crystal	space group	system	functional	remark	result
Ba2CPNI2	Cm	-	r²SCAN	-	median energy of optical excitations 6.500 eV
AuO	C2/m	-	r2SCAN+D3(BJ)	doubtful: the gap is so narrow that the bands may be crossed or inverted	calculated VBM–CBM gap 0.1 eV
YS2	Immm	-	r²SCAN	-	heat of formation -2.0 eV atom⁻¹
TaCoNiAl	F-43m	1/1 superlattice	GGA-PBEsol	-	S-wave velocity of the polycrystalline material 2.206 km s⁻¹; elastic-constant Debye temperature TD 317.3 K
AlGaSSe2	Pmm2	2/2 superlattice	r²SCAN	-	heat of formation -0.9 eV atom⁻¹
CaCdSi2O6	P4/mmm	1 + 1 superlattice	MACE-MPA-0 (machine-learned potential)	-	mean atomic volume 9 Å³/atom
Ag5Pd5Sn2	Pmmm	1/1 superlattice	r²SCAN	-	extinction coefficient k at 193 nm 1.552
CuPtAl3	P2/c	2/2 superlattice	r²SCAN	-	calculated VBM–CBM gap 0.0 eV
Po2Bi2S	-	2D sheet, parallel-stacked bilayer, Po on top of Po	rev-vdW-DF2	-	electron affinity χ 4.6 eV
ordered Hf2In0.5Ga0.5C	R-3m	1/1 superlattice	PET-MAD-S 1.6 (machine-learned potential)	-	Hill shear modulus 91.92 GPa; Young's modulus (Voigt–Reuss–Hill average) 220.3 GPa; single-crystal elastic constant C11 272.6 GPa; single-crystal elastic constant C12 51.97 GPa; single-crystal elastic constant C13 45.12 GPa; single-crystal elastic constant C33 266.8 GPa
Hf2ZrScNb4	Cmm2	2 + 2 superlattice	optB86b-vdW	doubtful: it includes the strain energy of another functional's geometry	heat of formation 0.1 eV atom⁻¹
AuAlSn	Pmmn	2/2 superlattice	r²SCAN	-	density of states N(E) averaged over approximately EF ± 0.4 eV 0.297 states/eV per atom